DFT results

| Compound | Space group | Theory | Remark | Formation energy from the elements [eV atom⁻¹] |
|---|---|---|---|---|
| AsSb3Se3Te3 | Pm | LDA | doubtful: it includes the strain energy of another functional's geometry | -0.1 |
| Al2PtPd | P4/mmm | r2SCAN | - | -1.0 |
| ordered PbS0.75Se0.25 | I4/mmm | r²SCAN+SOC | - | -0.6 |
| RbNaAuSb | Ama2 | PET-OMAD-S (machine-learned potential) | - | -0.4 |
| MgZrRuRh | F-43m | PBEsol | - | -0.5 |
| Ti2CGe | R3m | LDA | doubtful: it includes the strain energy of another functional's geometry | -0.9 |
| Mg2AlNbO6 | Fm-3m | LDA | doubtful: it includes the strain energy of another functional's geometry | -2.8 |
| ordered Mo0.75W0.25O3 | P1 | HSE06 | - | -1.9 |
| LaNiIn2Si | Imm2 | HSE06 | - | -0.4 |
| Hf3TiC4 | Cmmm | r²SCAN+rVV10 | - | -1.1 |
| K3Cu3P2 | R-3m | PBEsol+D3(BJ) | - | -0.3 |
| Fe2Co2NiPt3 | Fmmm | PBEsol | - | -0.1 |
| Ti6TeSe3 | Amm2 | HSE06 | doubtful: it includes the strain energy of another functional's geometry | -0.9 |
| ordered BaSi0.5Ge0.5 | Amm2 | PBEsol+D3(BJ) | - | -0.6 |
| In2Si2S3O3 | P1 | SevenNet-0 (machine-learned potential) | - | -1.2 |
| ordered Sr0.5Ca0.5ZnTeO5 | C2 | HSE06 | - | -1.8 |
| CaRuN | P42/mmc | LDA | - | -0.7 |
| Pd2Ga3 | P-3m1 | PBEsol | - | -0.6 |
| HfPdIn | P63/mmc | PBEsol | - | -0.5 |
| Mg3TaRh4 | R-3m | PBEsol | - | -0.6 |
| LiScIrP | F-43m | PBEsol | - | -0.8 |
| ordered Sc0.5In0.25Ga0.25N | P4mm | r2SCAN | - | -1.1 |
| Zr3Ni2Ga | P4/mmm | vdW-DF-cx | doubtful: it includes the strain energy of another functional's geometry | -0.4 |
| BiSbSe3 | P2/m | optB88-vdW | - | -0.3 |